PBEsol on r2SCAN geometries predicts that N on Si's site at the stacking fault on (110) in WSi2 [I4/mmm] (with a shift of 1/4[1-11]) (remark: not checked against measurements; a lower structure may be missing) has a ΔE_seg (site adjacent to the fault plane, nearest position, negative = segregation favored) of -0.705 eV. r2SCAN+rVV10 on rescaled rev-vdW-DF2 geometries gives I in place of one Si atom in the top plane of the Si-terminated MnP-type RhSi(011) surface (axes b < a < c, I relaxes off the site) (remark: the same calculation in rev-vdW-DF2 missed its lab check on pure metals; reference state: a whole plane shifted sideways, so it may depend on the slab's size) a seg. energy (ref. like site at depth 4.2 Å, negative favors this site) of -3.53 eV. DFT (r2SCAN) gives carbon interstitial at a coherent twin boundary (CTB) lying on (112) in cubic W [Im3̄m] (remark: not checked against measurements; may not be converged with the cell's size) a ΔE_seg, most favourable site in the fault, negative values favouring segregation of -1.991 eV. DFT (r2SCAN) gives Zr replacing Ta at a stacking fault with (0001) fault plane in hexagonal TaSi₂ [P6₂22] (with a shift of 1/6[2-1-10]) (remark: not checked against measurements) a ΔE_seg (site adjacent to the fault plane, nearest position, negative = segregation favored) of -0.022 eV and a change in fault energy per 1% of sites, estimated for a dilute random solid solution of 2.8 mJ/m². HSE06 on r2SCAN geometries gives In on Zn's site at the I2 stacking fault on (0001) in ZnO [P63mc] (charge +1) (remark: not checked against measurements) a dopant segregation energy at the site closest to the fault plane, taken from the side of the polar fault with the lower dopant energy, negative values meaning segregation is favored of 0.109 eV and a minimum segregation energy over sites near the planar fault, for the side of the polar fault on which the defect has the lower energy, negative if bound to the fault of -0.010 eV. r2SCAN (VASP) predicts that Ge on Si's site at the coherent twin boundary on (111) in Si [Fd-3m] (charge 0) (remark: not checked against measurements) has a ΔE_seg (site adjacent to the fault plane, nearest position, negative = segregation favored) of -0.015 eV. PBEsol on rescaled r2SCAN geometries (VASP) predicts that H interstitial at the (111) ISF in cubic Au [Fm3̄m] (remark: not checked against measurements) has a ΔE_seg, most favourable site in the fault, negative values favouring segregation of -0.043 eV. PBEsol on r2SCAN geometries predicts that Nb on Al's site at the top of the slip by [001] on (110) in RuAl [Pm-3m] (remark: not checked against measurements; the reference site may not be converged; the straight path's top, though a path that relaxes sideways is lower) has a ΔE_seg (site adjacent to the fault plane, nearest position, negative = segregation favored) of 0.677 eV and a minimum segregation energy among sites near the fault, negative if attractive of -0.001 eV. r2SCAN (VASP) predicts that substitutional Te on the Ge site at the (111) extrinsic stacking fault in cubic Ge [Fd3̄m] (charge 0) (remark: not checked against measurements; the reference site may not be converged; a lower structure may be missing) has a ΔE_seg (site adjacent to the fault plane, nearest position, negative = segregation favored) of -0.239 eV, a minimum segregation energy among sites near the fault, negative if attractive of -0.240 eV and a change in fault energy per 1% of sites, estimated for a dilute random solid solution of -16.3 mJ/m². RPBE on r2SCAN geometries predicts that Hf_Ir at the (111) intrinsic stacking fault in cubic Ir [Fm3̄m] (remark: not checked against measurements) has a ΔE_seg (site adjacent to the fault plane, nearest position, negative = segregation favored) of -0.329 eV. RPBE on r2SCAN geometries gives Y_Ru at the (101̄1) CTB in hexagonal Ru [P6₃/mmc] (remark: not checked against measurements) a ΔE_seg (smaller-volume site in the fault plane, negative = segregation favored) of 0.330 eV and a minimum segregation energy among sites near the fault, negative if attractive of -0.707 eV. RPBE on rescaled rev-vdW-DF2 geometries predicts that C in place of one Si atom in the top plane of the Co/Si-terminated CoSi(100) surface (remark: the same calculation in rev-vdW-DF2 missed its lab check on pure metals) has a seg. energy (ref. like site at depth 4.4 Å, negative favors this site) of -1.31 eV. HSE06 on r2SCAN geometries gives Sc on Zn's site at the intrinsic stacking fault on (111) in ZnTe [F-43m] (charge +1) (remark: not checked against measurements) a dopant segregation energy at the site closest to the fault plane, taken from the side of the polar fault with the lower dopant energy, negative values meaning segregation is favored of -0.048 eV. PBEsol on r2SCAN geometries predicts that Bi_As at the (111) intrinsic stacking fault in cubic AlAs [F4̄3m] (charge 0) (remark: not checked against measurements) has a ΔE_seg (site adjacent to the fault plane, nearest position, negative = segregation favored) of -0.022 eV. DFT (r2SCAN) predicts that Zn on Mo's site at the top of the slip by 1/2[11-1] on (112) in Mo [Im-3m] (remark: not checked against measurements) has a ΔE_seg (site adjacent to the fault plane, nearest position, negative = segregation favored) of -0.659 eV. DFT (r2SCAN) predicts that substitutional In solute on the Re site at the (0001) deformation fault (I2) in hexagonal Re [P6₃/mmc] (remark: not checked against measurements; the reference site may not be converged) has a ΔE_seg (site adjacent to the fault plane, nearest position, negative = segregation favored) of -0.086 eV and a minimum segregation energy among sites near the fault, negative if attractive of -0.087 eV.